formula  symmetry  theory  reflectivity at 589 nm [%]  n(589 nm)  imaginary part of the refractive index at 589 nm  n(193 nm)  imaginary part of the refractive index at 193 nm
Ta2TiNb3Pt2  C2  DFT-PBEsol  66.96  3.978  4.835  1.623  2.745